Computed values

r²SCAN gives Mo at the [1-100](11-22) STGB in hcp Ru (tilt axis [1-100], boundary plane (11-22)) (substitutional at a Ru site 1.2 Å from the GB plane, one solute per 0.95 nm²) (remark: this method missed its lab check) a segregation energy relative to a substitutional site in bulk Ru (negative = favorable segregation) of -0.09 eV.